Simulation summary

1. reaction Ru(acac)2(CO)2(g) + 3 AlH3(N(CH3)3)(g) → Ru(s) + 3 AlH2(acac)(g) + 3/2 N(CH3)3(g) + 3/2 HCN(g) + 4 H2(g), acac: acetylacetonate: CCSD(T) with measured sublimation enthalpies ΔH_rxn(298 K) -1.51 eV
2. the reaction Mo(N(CH3)2)4(g) + 8 O2(g) → Mo(s) + 8 CO2(g) + 12 H2(g) + 2 N2(g): ωB97M(2) with measured sublimation enthalpies (remark: the same calculation in ωB97M-V missed its lab check) ΔH_rxn(298 K) -32.93 eV
3. reaction Rh(C2H4)2(acac)(g) → Rh(s) + 7/2 C2H4(g) + 2 CO(g) + 1/2 H2(g), acac: acetylacetonate: CCSD(T) with measured sublimation enthalpies ΔH_rxn(298 K) 2.15 eV
4. reaction 3/2 Zn(C2H5)2(g) + 1/2 [IrCl3]2(g) → Ir(s) + 3/2 ZnCl2(g) + 3/2 C2H4(g) + 3/2 C2H6(g): ωB97M-V with measured sublimation enthalpies (remark: this method missed its lab check) ΔH_rxn(298 K) -4.94 eV
5. the reaction Ni(EtCp)2(g) + 2 SiH3N(CH3)2(g) → NiSi2(s) + 2 cyclo[C(CCH2)CHCHCHCH](g) + 2 CH3NCH2(g) + 7 H2(g): ωB97M(2) with measured sublimation enthalpies and rev-vdW-DF2's formation energy of the solid (remark: the same calculation in ωB97M-V missed its lab check) ΔH_rxn(298 K) 7.60 eV
6. the reaction Mo((CH3)3CN)2(N(CH3)2)2(g) + 2/3 Si3H8(g) → MoSi2(s) + (CH3)3CNH2(g) + CH3C(CH2)CH3(g) + 2 CH3NCH2(g) + 19/6 H2(g) + 1/2 N2(g): ωB97M-V with measured sublimation enthalpies and rev-vdW-DF2's formation energy of the solid (remark: this method missed its lab check) ΔH_rxn(298 K) -1.49 eV